Simulation summary

Crystal  Case  Functional  Remark  Thermodynamically stable charge state over the entire 1L-WS2 band gap [e]
an O dangling bond (backed by three Hf) near the interface of amorphous HfO2 on monolayer WS2  1.9 Å into the amorphous HfO2 from interface 1  HISS  one site in one model; shallow levels aren't counted  -1